DFT results

the reaction Ru(dmbd)(CO)3(g) + 15/2 O2(g) → Ru(s) + 9 CO2(g) + 5 H2(g) (dmbd: 2,3-dimethylbutadiene) was studied in rev-vdW-DF2 (remark: this method missed its lab check, putting depositions too far uphill), where its ΔE_elec of reaction equals -29.73 eV, its thermodynamic driving force as ΔG of reaction at 200 °C, each gas at 1 bar equals -33.22 eV, its thermodynamic driving force as ΔG of reaction at 300 °C, each gas at 1 bar equals -33.80 eV and its thermodynamic driving force as ΔG of reaction at 400 °C, each gas at 1 bar equals -34.39 eV.
the reaction Ir(CH2CHCH2)3(g) + 21 O3(g) → Ir(s) + 9 CO2(g) + 9/2 H2(g) + 21 O2(g) + 3 H2O(g) was studied in rev-vdW-DF2 (remark: this method missed its lab check, putting depositions too far uphill), where its ΔE_elec of reaction equals -71.40 eV, its thermodynamic driving force as ΔG of reaction at 200 °C, each gas at 1 bar equals -82.01 eV, its thermodynamic driving force as ΔG of reaction at 300 °C, each gas at 1 bar equals -84.14 eV and its thermodynamic driving force as ΔG of reaction at 400 °C, each gas at 1 bar equals -86.23 eV.
the reaction MoOCl3(g) + 8/3 SiH(CH3)3(g) → Mo(s) + 7/3 SiCl(CH3)3(g) + 1/3 SiCl2(g) + CO(g) + 17/6 H2(g) was studied in optB88-vdW//rev-vdW-DF2 (remark: this method missed its lab check, putting depositions too far uphill), where its ΔE_elec of reaction equals 0.61 eV, its thermodynamic driving force as ΔG of reaction at 200 °C, each gas at 1 bar equals -1.18 eV, its thermodynamic driving force as ΔG of reaction at 300 °C, each gas at 1 bar equals -1.49 eV and its thermodynamic driving force as ΔG of reaction at 400 °C, each gas at 1 bar equals -1.79 eV.
Within r2SCAN+rVV10//rev-vdW-DF2, the reaction Rh(EtCp)(chd)(g) + 39/4 O2(g) → Rh(s) + C6H6(g) + 7 CO2(g) + 11/2 H2O(g) (chd: 1,3-cyclohexadiene) (remark: this method missed its lab check, putting depositions too far uphill) is found to have a ΔE_elec of reaction of -40.30 eV, a thermodynamic driving force as ΔG of reaction at 200 °C, each gas at 1 bar of -41.84 eV, a thermodynamic driving force as ΔG of reaction at 300 °C, each gas at 1 bar of -42.21 eV and a thermodynamic driving force as ΔG of reaction at 400 °C, each gas at 1 bar of -42.57 eV.
the reaction Ru(acac)2(CO)2(g) + 8/3 SiH2I2(g) → RuSi(s) + SiI4(g) + 2 CH3CHO(g) + 4/3 CH3CCH(g) + 2/3 SiI2(g) + 4 CO(g) + 3 H2(g) (acac: acetylacetonate) was studied in RPBE//rev-vdW-DF2 (remark: this method missed its lab check, putting depositions too far uphill), where its ΔE_elec of reaction equals 6.16 eV, its thermodynamic driving force as ΔG of reaction at 200 °C, each gas at 1 bar equals -0.50 eV, its thermodynamic driving force as ΔG of reaction at 300 °C, each gas at 1 bar equals -1.73 eV and its thermodynamic driving force as ΔG of reaction at 400 °C, each gas at 1 bar equals -2.95 eV.
the reaction Mo(N(CH3)2)4(g) + Si2H6(g) → MoSi2(s) + 4 HN(CH3)2(g) + H2(g) was studied in RPBE//rev-vdW-DF2 (remark: this method missed its lab check, putting depositions too far uphill), where its ΔE_elec of reaction equals -3.68 eV, its thermodynamic driving force as ΔG of reaction at 200 °C, each gas at 1 bar equals -5.24 eV, its thermodynamic driving force as ΔG of reaction at 300 °C, each gas at 1 bar equals -5.62 eV and its thermodynamic driving force as ΔG of reaction at 400 °C, each gas at 1 bar equals -5.99 eV.
the reaction 3 [AlCl3]2(g) + 1/2 [ScI3]2(g) + 6 H2(g) → Al3Sc(s) + 3 AlCl2I(g) + 12 HCl(g) was studied in RPBE//rev-vdW-DF2 (remark: this method missed its lab check, putting depositions too far uphill), where its ΔE_elec of reaction equals 14.72 eV, its thermodynamic driving force as ΔG of reaction at 200 °C, each gas at 1 bar equals 10.50 eV, its thermodynamic driving force as ΔG of reaction at 300 °C, each gas at 1 bar equals 9.65 eV and its thermodynamic driving force as ΔG of reaction at 400 °C, each gas at 1 bar equals 8.82 eV.
Within optB88-vdW//rev-vdW-DF2, Ni(PF3)4(g) + 2 SiH4(g) → NiSi2(s) + 4 PF3(g) + 4 H2(g) (remark: this method missed its lab check, putting depositions too far uphill) is found to have a ΔE_elec of reaction of 0.78 eV, a thermodynamic driving force as ΔG of reaction at 200 °C, each gas at 1 bar of -2.77 eV, a thermodynamic driving force as ΔG of reaction at 300 °C, each gas at 1 bar of -3.43 eV and a thermodynamic driving force as ΔG of reaction at 400 °C, each gas at 1 bar of -4.09 eV.
Within optB88-vdW//rev-vdW-DF2, the reaction 3 Rh(acac)(CO)2(g) + 4 SiH4(g) → Rh3Si4(s) + 3 CH3CCH(g) + 3 CH2CO(g) + 6 CO(g) + 13/2 H2(g) + 3 H2O(g) (acac: acetylacetonate) (remark: this method missed its lab check, putting depositions too far uphill) is found to have a ΔE_elec of reaction of 8.36 eV, a thermodynamic driving force as ΔG of reaction at 200 °C, each gas at 1 bar of -2.49 eV, a thermodynamic driving force as ΔG of reaction at 300 °C, each gas at 1 bar of -4.54 eV and a thermodynamic driving force as ΔG of reaction at 400 °C, each gas at 1 bar of -6.59 eV.
the reaction Rh(C2H4)2(acac)(g) → Rh(s) + 17/4 C(s) + CO2(g) + 15/4 CH4(g) (acac: acetylacetonate) was studied in r2SCAN+rVV10//rev-vdW-DF2 (remark: this method missed its lab check, putting depositions too far uphill), where its ΔE_elec of reaction equals -3.89 eV, its thermodynamic driving force as ΔG of reaction at 200 °C, each gas at 1 bar equals -6.33 eV, its thermodynamic driving force as ΔG of reaction at 300 °C, each gas at 1 bar equals -6.79 eV and its thermodynamic driving force as ΔG of reaction at 400 °C, each gas at 1 bar equals -7.23 eV.
Within optB88-vdW//rev-vdW-DF2, the reaction Ta(CH3O)5(g) + 3 Al(CH3)3(g) → Al3Ta(s) + 5 CO(g) + 3 H2(g) + 9 CH4(g) (remark: this method missed its lab check, putting depositions too far uphill) is found to have a ΔE_elec of reaction of 4.93 eV, a thermodynamic driving force as ΔG of reaction at 200 °C, each gas at 1 bar of -3.25 eV, a thermodynamic driving force as ΔG of reaction at 300 °C, each gas at 1 bar of -4.73 eV and a thermodynamic driving force as ΔG of reaction at 400 °C, each gas at 1 bar of -6.18 eV.
Within r2SCAN+rVV10//rev-vdW-DF2, the gas-to-solid reaction forming one TiSi2(s) from Ti(C6H6)2(g) and 2/3 Si3H8(g), with 2 C6H6(g) and 8/3 H2(g) as by-products (remark: this method missed its lab check, putting depositions too far uphill) is found to have a ΔE_elec of reaction of -1.93 eV, a thermodynamic driving force as ΔG of reaction at 200 °C, each gas at 1 bar of -3.54 eV, a thermodynamic driving force as ΔG of reaction at 300 °C, each gas at 1 bar of -3.85 eV and a thermodynamic driving force as ΔG of reaction at 400 °C, each gas at 1 bar of -4.17 eV.
the reaction CoCp(CO)2(g) + 4 SiH2I2(g) → CoSi2(s) + CpH(g) + 2 SiI4(g) + 2 CO(g) + 7/2 H2(g) was studied in RPBE//rev-vdW-DF2 (remark: this method missed its lab check, putting depositions too far uphill), where its ΔE_elec of reaction equals 0.49 eV, its thermodynamic driving force as ΔG of reaction at 200 °C, each gas at 1 bar equals -1.35 eV, its thermodynamic driving force as ΔG of reaction at 300 °C, each gas at 1 bar equals -1.70 eV and its thermodynamic driving force as ΔG of reaction at 400 °C, each gas at 1 bar equals -2.05 eV.